| Compound | Symmetry | Case | Method | Remark | Maximum zone-center phonon frequency (no LO-TO splitting) [cm^-1] |
|---|---|---|---|---|---|
| Heusler SnRu2Zr | - | +0.5% biaxial strain in the (001) plane | rev-vdW-DF2 | without LO-TO splitting | 203 |
| GaSc5N6 | Pmmm, orthorhombic | - | DFT-r2SCAN | without LO-TO splitting | 681 |